r²SCAN run on tetragonal LaIrPN (No. 129) finished: elastic constant (C11) = 289 GPa, elastic constant (C12) = 146 GPa, elastic constant (C13) = 105 GPa, elastic constant (C33) = 385 GPa, elastic constant (C44) = 88.7 GPa, elastic constant (C66) = 148 GPa
r²SCAN run on MgZn2CrN4 (Pmn21) finished: elastic constant (C44) = 57.6 GPa, elastic constant (C55) = 64.7 GPa, elastic constant (C66) = 65.9 GPa
r²SCAN run on topaz-type Al₂GeO₄F₂ finished: elastic constant (C11) = 297 GPa, elastic constant (C12) = 74.2 GPa, elastic constant (C13) = 110 GPa, elastic constant (C22) = 270 GPa, elastic constant (C23) = 74.8 GPa, elastic constant (C33) = 230 GPa
r²SCAN run on Sr3AgAu3 (C2/m) finished: elastic constant (C44) = 22.4 GPa, elastic constant (C55) = 22.4 GPa, elastic constant (C66) = 21.4 GPa, elastic constant (C15) = 0.8 GPa, elastic constant (C25) = 6.6 GPa, elastic constant (C35) = 2.0 GPa
r²SCAN run on monoclinic Sr₅In (No. 12) finished: elastic constant (C44) = 12.2 GPa, elastic constant (C55) = 7.7 GPa, elastic constant (C66) = 12.8 GPa, elastic constant (C15) = -1.8 GPa, elastic constant (C25) = -3.8 GPa, elastic constant (C35) = 4.5 GPa
r²SCAN+U run on triclinic MnPO₄ (No. 2) finished: elastic constant (C44) = 52.8 GPa, elastic constant (C55) = 33.1 GPa, elastic constant (C66) = 55.7 GPa, elastic constant (C14) = -8.9 GPa, elastic constant (C15) = 4.8 GPa, elastic constant (C16) = -16.1 GPa
r²SCAN run on monoclinic Sr₂ZnUO₆ (No. 14) finished: elastic constant (C11) = 197 GPa, elastic constant (C12) = 91.1 GPa, elastic constant (C13) = 105 GPa, elastic constant (C22) = 176 GPa, elastic constant (C23) = 101 GPa, elastic constant (C33) = 177 GPa
r²SCAN run on tetragonal CuInTeO₆ (No. 102) finished: elastic constant (C11) = 227 GPa, elastic constant (C12) = 160 GPa, elastic constant (C13) = 123 GPa, elastic constant (C33) = 378 GPa, elastic constant (C44) = 83.0 GPa, elastic constant (C66) = 155 GPa
r²SCAN run on tetragonal Y₅PdZn₄ (No. 123) finished: elastic constant (C11) = 112 GPa, elastic constant (C12) = 52.0 GPa, elastic constant (C13) = 50.1 GPa, elastic constant (C33) = 104 GPa, elastic constant (C44) = 41.5 GPa, elastic constant (C66) = 45.9 GPa
r²SCAN+rVV10 run on orthorhombic Ca₂ZrSe₄ (No. 55) finished: elastic constant (C11) = 88.9 GPa, elastic constant (C12) = 45.4 GPa, elastic constant (C13) = 32.3 GPa, elastic constant (C22) = 68.0 GPa, elastic constant (C23) = 39.9 GPa, elastic constant (C33) = 103 GPa
r²SCAN+rVV10 run on monoclinic La₆Bi₃SbTe₂ (No. 12) finished: elastic constant (C44) = 61.2 GPa, elastic constant (C55) = 25.1 GPa, elastic constant (C66) = 21.0 GPa, elastic constant (C15) = 18.5 GPa, elastic constant (C25) = -9.8 GPa, elastic constant (C35) = -7.9 GPa
r²SCAN run on cubic Li₂MgIr (No. 215) finished: elastic constant (C11) = 83.5 GPa, elastic constant (C12) = 57.9 GPa, elastic constant (C44) = 54.1 GPa
r²SCAN run on cubic AuInSn (No. 216) finished: elastic constant (C11) = 96.6 GPa, elastic constant (C12) = 61.1 GPa, elastic constant (C44) = 17.4 GPa
r²SCAN run on CaLa2NbO6 (R-3) finished: elastic constant (C11) = 241 GPa, elastic constant (C12) = 105 GPa, elastic constant (C13) = 56.6 GPa, elastic constant (C33) = 170 GPa, elastic constant (C44) = 49.9 GPa, elastic constant (C14) = -6.3 GPa
r²SCAN run on monoclinic PdCu₂Ga₂ (No. 12) finished: elastic constant (C11) = 226 GPa, elastic constant (C12) = 133 GPa, elastic constant (C13) = 103 GPa, elastic constant (C22) = 155 GPa, elastic constant (C23) = 143 GPa, elastic constant (C33) = 162 GPa
r²SCAN run on monoclinic CuAg₂In₄ (No. 12) finished: elastic constant (C11) = 85.8 GPa, elastic constant (C12) = 59.1 GPa, elastic constant (C13) = 63.2 GPa, elastic constant (C22) = 88.5 GPa, elastic constant (C23) = 48.6 GPa, elastic constant (C33) = 92.8 GPa
r²SCAN run on tetragonal SrAg₆Si₂ (No. 123) finished: elastic constant (C11) = 135 GPa, elastic constant (C12) = 41.0 GPa, elastic constant (C13) = 77.5 GPa, elastic constant (C33) = 118 GPa, elastic constant (C44) = 48.6 GPa, elastic constant (C66) = 20.9 GPa
r²SCAN+U+rVV10 run on monoclinic Ni(NH₃)₂Cl₂ (No. 12) finished: elastic constant (C46) = 4.1 GPa
r²SCAN run on orthorhombic Sc₂TiIn₃ (No. 65) finished: elastic constant (C11) = 132 GPa, elastic constant (C12) = 46.2 GPa, elastic constant (C13) = 55.1 GPa, elastic constant (C22) = 132 GPa, elastic constant (C23) = 53.7 GPa, elastic constant (C33) = 130 GPa
r²SCAN run on triclinic Ba₃SrMo₄O₁₆ (No. 1) finished: elastic constant (C11) = 103 GPa, elastic constant (C12) = 47.7 GPa, elastic constant (C13) = 55.3 GPa, elastic constant (C22) = 93.5 GPa, elastic constant (C23) = 43.7 GPa, elastic constant (C33) = 103 GPa
r²SCAN+U run on triclinic V₂OF₅ (No. 1) finished: elastic constant (C45) = -0.3 GPa, elastic constant (C46) = -4.4 GPa, elastic constant (C56) = 27.1 GPa
r²SCAN run on Zr4BN2 (Cmcm) finished: elastic constant (C11) = 352 GPa, elastic constant (C12) = 127 GPa, elastic constant (C13) = 114 GPa, elastic constant (C22) = 341 GPa, elastic constant (C23) = 132 GPa, elastic constant (C33) = 354 GPa
r²SCAN+rVV10 run on β-Ag₂HgI₄ finished: elastic constant (C11) = 24.5 GPa, elastic constant (C12) = 19.1 GPa, elastic constant (C13) = 17.3 GPa, elastic constant (C33) = 22.5 GPa, elastic constant (C44) = 7.7 GPa, elastic constant (C66) = 9.2 GPa
r²SCAN run on orthorhombic NaNpO₂(OH)₂ (No. 19) finished: elastic constant (C11) = 68.6 GPa, elastic constant (C12) = 38.8 GPa, elastic constant (C13) = 49.7 GPa, elastic constant (C22) = 132 GPa, elastic constant (C23) = 24.3 GPa, elastic constant (C33) = 78.9 GPa
r²SCAN+U run on monoclinic MgMn₃TiO₈ (No. 8) finished: elastic constant (C11) = 217 GPa, elastic constant (C12) = 86.9 GPa, elastic constant (C13) = 81.0 GPa, elastic constant (C22) = 226 GPa, elastic constant (C23) = 75.5 GPa, elastic constant (C33) = 252 GPa
r²SCAN+U run on orthorhombic CaMg₁₄CrO₁₆ (No. 47) finished: elastic constant (C11) = 282 GPa, elastic constant (C12) = 93.3 GPa, elastic constant (C13) = 108 GPa, elastic constant (C22) = 321 GPa, elastic constant (C23) = 88.0 GPa, elastic constant (C33) = 268 GPa
r²SCAN+U run on Ag2CuFeO4 (P2/m) finished: elastic constant (C44) = 11.9 GPa, elastic constant (C55) = 11.8 GPa, elastic constant (C66) = 67.3 GPa, elastic constant (C15) = 0.3 GPa, elastic constant (C25) = 0.1 GPa, elastic constant (C35) = 0.3 GPa
r²SCAN+U run on triclinic Mg₃V₅O₄(BO₃)₄ (No. 1) finished: elastic constant (C44) = 106 GPa, elastic constant (C55) = 48.9 GPa, elastic constant (C66) = 56.0 GPa, elastic constant (C14) = -4.3 GPa, elastic constant (C15) = 0.8 GPa, elastic constant (C16) = -1.8 GPa
r²SCAN run on monoclinic Mg₂Pd₂Pt₃ (No. 12) finished: elastic constant (C11) = 247 GPa, elastic constant (C12) = 131 GPa, elastic constant (C13) = 110 GPa, elastic constant (C22) = 219 GPa, elastic constant (C23) = 136 GPa, elastic constant (C33) = 258 GPa
r²SCAN run on orthorhombic ZrPtGa₂ (No. 63) finished: elastic constant (C11) = 250 GPa, elastic constant (C12) = 109 GPa, elastic constant (C13) = 135 GPa, elastic constant (C22) = 277 GPa, elastic constant (C23) = 93.6 GPa, elastic constant (C33) = 207 GPa
r²SCAN run on Ho2Mo3Si4 (P21/c) finished: elastic constant (C44) = 105 GPa, elastic constant (C55) = 103 GPa, elastic constant (C66) = 125 GPa, elastic constant (C15) = -1.1 GPa, elastic constant (C25) = -10.6 GPa, elastic constant (C35) = 8.2 GPa
r²SCAN run on monoclinic Sc₆TeSe₅ (No. 12) finished: elastic constant (C11) = 133 GPa, elastic constant (C12) = 49.6 GPa, elastic constant (C13) = 61.7 GPa, elastic constant (C22) = 135 GPa, elastic constant (C23) = 61.4 GPa, elastic constant (C33) = 117 GPa